EuCuAuGe2 [F222] by rMS-RPBEl → calculated band-gap energy 0.0 eV
NaCl-type SnSe, (110) surface, 14.7-Å-thick slab by hybrid DFT (HSE06) → calculated band-gap energy 0.0 eV [lab value: bulk SnSe (orthorhombic distorted rock salt): band gap 0.9 eV (300 K, indirect)]